A vanadium-on-Ti substitution in rutile (TiO$_{2}$) (charge 0, spin 1/2, about C2v symmetry, nucleus: Ti with 6 O at 1.94 to 1.98 Å, 3.58 Å from the atom with the most spin, mean of 4 alike) was studied in DD-PBE0 on HSE06 geometries (remark: hardly checked against measurements for such a metal; its structure isn't quite that of the measured centre), where its ⁴⁷Ti Fermi contact term a$_{iso}$ equals -2.34 MHz and its dipolar hyperfine constant T for ⁴⁷Ti (A∥ = a$_{iso}$ + 2T) equals -0.33 MHz.